Computed values

When an O atom (neighbours Zn at 1.96 Å (which has 4 O), Zn at 2.09 Å (4 O), In at 2.11 Å (5 O), In at 2.30 Å (5 O)) in amorphous InGaZnO4 of low density (5.53 g/cm³) (defect-free, quenched sample 7) is calculated with r2SCAN (remark: not checked against measurements; a learned potential made the glass), the initial-state O 1s core-level shift (CLS) from the mean O binding energy in the defect-free film is 0.51 eV.